Computed values

When La3IrSe2 (Fddd) is calculated with r2SCAN+rVV10, the selenium 4p occupation number per atom is 4.5 and the Se 4p-band center vs. E_F (occupied states) is -3.88 eV.

When Ca2InRh3O8 (R3m) is calculated with DFT-r2SCAN, the G-modulus is 31.7 GPa, the Young's modulus of elasticity is 89.0 GPa, the lateral contraction ratio ν is 0.41, the density ρ is 5.88 g/cm3, the bulk modulus B is 155 GPa and the universal anisotropy index (5G_V/G_R + K_V/K_R − 6) is 2.7.

We ran DFT-r2SCAN on Pd5CuAg4 (P4/mmm) (remark: metallic, and in good metals electrons carry most of the heat) and found that its Pugh's ductility index (B/G) is 3.29, its compressional wave velocity is 4.30 km s⁻¹, its sound velocity v_T (shear mode) is 2.00 km s⁻¹, its mean sound velocity v_m is 2.25 km s⁻¹, its θ_Debye is 269 K and its theoretical minimum κ_L is 0.74 W/(m·K).

We ran DFT-r2SCAN on Ga(SH)S (Pna21) and found that its shortest H–S distance is 1.36 Å and its shortest Ga–S distance is 2.22 Å.

When NaGaTeO5 (C2/c) is calculated with DFT-r2SCAN, the electron effective mass for density of states calculations is 0.40 m₀, the effective density of states in the conduction band at room temperature is 6.3e+18 per cm³, the energy offset of the second conduction band from the first is 2.68 eV, the hole effective mass m_h* is 2.5 m₀, the m*_DOS,h is 2.4 m₀ and the N_V (300 K) is 9.5e+19 per cm³.

We ran r2SCAN+rVV10 shifted to the HSE06 gap on Cs3NaPt2(CN)8·3H2O (C2/c) and found that its RI (long-wavelength limit) is 1.76, its ε_∞ is 3.10, its n at 589 nm is 1.82, its optical birefringence (λ → ∞) is 0.130, its refractive-index anisotropy at 589 nm is 0.067 and its Abbe value is 14.

When Ag4Zn5Al2 (P2/m) is calculated with DFT-r2SCAN, the interband part of Im ε(ω) at a photon energy of 3 eV is 10 and the interband part of Im ε(ω) at a photon energy of 5 eV is 2.3.

We ran DFT-r2SCAN on CaNiGa3Ge (I4mm) and found that its mean atomic volume is 17.5 Å^3/atom.

When AuSn5As4 (I4/mmm) is calculated with DFT-r2SCAN, the K_0 is 71 GPa.

We ran DFT-r2SCAN on Y3Mg2Rh3Zn (Amm2) and found that its C11 is 125 GPa, its C12 is 78.6 GPa, its C13 is 81.9 GPa, its C22 is 133 GPa, its C23 is 62.5 GPa and its C33 is 124 GPa.

We ran DFT-r2SCAN on TiFeCo2 (P4/mmm) and found that its reflectance at a wavelength of 450 nm is 54 %, its reflectance at a wavelength of 550 nm is 55 %, its reflectance at a wavelength of 633 nm is 55 % and its reflectance at a wavelength of 650 nm is 55 %.

We ran DFT-r2SCAN on Ba2AuZn4Ga3 (P-4m2) and found that its reflectance at a wavelength of 450 nm is 53 %, its reflectance at a wavelength of 550 nm is 60 %, its reflectance at a wavelength of 633 nm is 63 % and its reflectance at a wavelength of 650 nm is 63 %.

We ran r2SCAN+rVV10 on Sr6P3O2 (I4/mmm) and found that its interband part of Im ε(ω) at a photon energy of 3 eV is 1.5 and its interband part of Im ε(ω) at a photon energy of 5 eV is 6.0.

We ran r2SCAN+rVV10 on C2H3N3S (P21/c) and found that its mean C Bader volume is 8.3 Å³, its mean H Bader volume is 3.8 Å³, its mean N Bader volume is 14.6 Å³ and its mean S Bader volume is 25.1 Å³.

We ran DFT-r2SCAN on Pd2Au3In2 (C2/m) and found that its absolute value of the nuclear quadrupole coupling constant of indium is 84.3 MHz and its highest-frequency In NQR line is 13.1 MHz.

We ran DFT-r2SCAN on SrZn5 (P6/mmm) and found that its Sr-site V_zz is 1.31 ×10²¹ V/m², its EFG asymmetry (Sr) is 0.00, its absolute value of the nuclear quadrupole coupling constant of strontium is 9.68 MHz and its highest-frequency Sr NQR line is 1.61 MHz.